First-principles data

IrCu5 (P4/mmm) was studied in PET-OMAD-S (machine-learned potential) (remark: without LO-TO splitting), where its highest Γ-point phonon frequency equals 251 cm⁻¹.
Within rev-vdW-DF2, AlPSnS (P3m1) (remark: without LO-TO splitting) is found to have a highest Γ-point phonon frequency of 377 cm⁻¹.